DFT results

1. tetragonal Mg-Pt-Ga compound Mg₃Pt₁₂Ga (P4/mmm): r2SCAN interband contribution to ε2 at 0.5 eV 69, interband contribution to ε2 at 0.75 eV 49, interband contribution to ε2 at 1 eV 36, interband contribution to ε2 at 1.25 eV 35, interband contribution to ε2 at 1.5 eV 31, interband contribution to ε2 at 2 eV 29
2. tetragonal ordered Sr₀.₅Ca₀.₅RhGe (P4mm): r2SCAN interband contribution to ε2 at 3 eV 10, interband contribution to ε2 at 5 eV 5.6
3. hexagonal Ti-Au-Al compound Ti₂AuAl₃ (P6₃/mmc): r2SCAN interband contribution to ε2 at 3 eV 12, interband contribution to ε2 at 5 eV 15
4. tetragonal Cr-Fe-Pt compound CrFe₂Pt (P4/mmm): r2SCAN interband contribution to ε2 at 3 eV 20, interband contribution to ε2 at 5 eV 6.7
5. cubic FrEuF₃ (francium europium fluoride) (Pm3̄m): r2SCAN interband contribution to ε2 at 3 eV 0.29, interband contribution to ε2 at 5 eV 0.10
6. NdNi2Bi2 (P4/nmm): r2SCAN interband contribution to ε2 at 0.5 eV 78, interband contribution to ε2 at 0.75 eV 44, interband contribution to ε2 at 1 eV 33, interband contribution to ε2 at 1.25 eV 19, interband contribution to ε2 at 1.5 eV 19, interband contribution to ε2 at 2 eV 18
7. trigonal Pa₂PI₂ (P3̄m1): r²SCAN+rVV10 interband contribution to ε2 at 0.5 eV 27, interband contribution to ε2 at 0.75 eV 16, interband contribution to ε2 at 1 eV 12, interband contribution to ε2 at 1.25 eV 7.1, interband contribution to ε2 at 1.5 eV 6.4, interband contribution to ε2 at 2 eV 5.5
8. tetragonal Sc-In-Al compound ScIn₂Al (P4/mmm): r2SCAN interband contribution to ε2 at 0.5 eV 13, interband contribution to ε2 at 0.75 eV 13, interband contribution to ε2 at 1 eV 18, interband contribution to ε2 at 1.25 eV 34, interband contribution to ε2 at 1.5 eV 39, interband contribution to ε2 at 2 eV 39
9. cubic Ba-Sr-Zn-Ga compound BaSrZnGa (F4̄3m): r2SCAN interband contribution to ε2 at 3 eV 4.3, interband contribution to ε2 at 5 eV 4.4
10. orthorhombic Sr-Rh-Sn compound Sr₂Rh₄Sn₃ (Cmce): r2SCAN interband contribution to ε2 at 0.5 eV 73, interband contribution to ε2 at 0.75 eV 58, interband contribution to ε2 at 1 eV 43, interband contribution to ε2 at 1.25 eV 29, interband contribution to ε2 at 1.5 eV 23, interband contribution to ε2 at 2 eV 16
11. rhombohedral Zr₇PS₁₂ (R3̄): r2SCAN interband contribution to ε2 at 3 eV 9.5, interband contribution to ε2 at 5 eV 5.5
12. rhombohedral Ti₃IrS₈ (titanium iridium sulfide) (R3̄m): r²SCAN+rVV10 interband contribution to ε2 at 3 eV 5.5, interband contribution to ε2 at 5 eV 9.4
13. tetragonal Zr-Ni compound Zr₉Ni₁₁ (I4/m): r2SCAN interband contribution to ε2 at 3 eV 17, interband contribution to ε2 at 5 eV 9.8
14. Y2Ga6Al (P-3m1): r2SCAN interband contribution to ε2 at 0.5 eV 95, interband contribution to ε2 at 0.75 eV 77, interband contribution to ε2 at 1 eV 51, interband contribution to ε2 at 1.25 eV 44, interband contribution to ε2 at 1.5 eV 35, interband contribution to ε2 at 2 eV 29
15. orthorhombic La-Pt-Zn compound La₂Pt₃Zn₂ (Cmcm): r2SCAN interband contribution to ε2 at 0.5 eV 69, interband contribution to ε2 at 0.75 eV 44, interband contribution to ε2 at 1 eV 38, interband contribution to ε2 at 1.25 eV 34, interband contribution to ε2 at 1.5 eV 26, interband contribution to ε2 at 2 eV 17
16. tetragonal V-Al compound V₄Al₃ (I4/mmm): r2SCAN interband contribution to ε2 at 3 eV 24, interband contribution to ε2 at 5 eV 8.3